Computed values

PBEsol on HSE06 geometries gives the (In_Ga + Cd_Ga) complex in wurtzite gallium nitride (charge +1, spin 1, about C1 symmetry, nucleus: Ga with 4 N at 1.94 Å, 3.9 Å from the atom with the most spin) a ⁶⁹Ga nuclear quadrupole coupling eQV_zz/h of 5.74 MHz and a ∫(ρ↑ − ρ↓) dV over the atom's Voronoi cell of 0.001 electrons.